Calculated properties

BaSm2NiO5 (space group Immm) by r²SCAN => density 7.42 g/cm³, energy above competing phases -7 meV/atom
SrMgPd (space group Pnma, No. 62) by r²SCAN => energy of formation -0.54 eV/atom
TiCoGe (space group P-62m, No. 189) by GGA-PBEsol (remark: the magnetic order is undecided) => net moment 0.00 μB/atom
defect chalcopyrite HgIn2Te4 by strained cells' levels (r2SCAN, without spin-orbit coupling) => holes' deformation potential 2.6 eV
K2O2 (space group Cmce, No. 64), temperature: 300 by Boltzmann equation in PET-MAD, on a structure that the potential relaxed and DFT didn't => mean lattice thermal conductivity at 300 K by the Boltzmann equation in a learned potential 3.24 W/(m K), lattice thermal conductivity in its best direction at 300 K by the Boltzmann equation in a learned potential 3.39 W/(m K), lattice thermal conductivity in its worst direction at 300 K by the Boltzmann equation in a learned potential 2.98 W/(m K), ratio of the best direction's lattice thermal conductivity to the worst's at 300 K by the Boltzmann equation in a learned potential 1.14, mean lattice thermal conductivity with one isotope of each element at 300 K by the Boltzmann equation in a learned potential 3.25 W/(m K), mean width of the phonons, as a share of their frequency, at 300 K by the Boltzmann equation in a learned potential 5.2 %
Sr3PbO4 (space group Pm-3m, No. 221) by r²SCAN => density-of-states mass of the electrons 1.645 mₑ, electron mass in the lightest direction 0.489 mₑ, electron mass in the heaviest direction 0.489 mₑ, electrons' distance to the next band at their edge 0.00 eV, density-of-states mass of the holes 0.193 mₑ, hole mass in the lightest direction 0.202 mₑ
NiPd2Be3 (space group P-3m1, No. 164) by r²SCAN => volume 10.4 Å³/atom
TiMoBC (space group Cmcm) by r2SCAN+rVV10 => density 6.70 g/cm³, energy above competing phases -15 meV/atom, cohesive energy 7.02 eV/atom, states at Fermi level 0.29 per eV per atom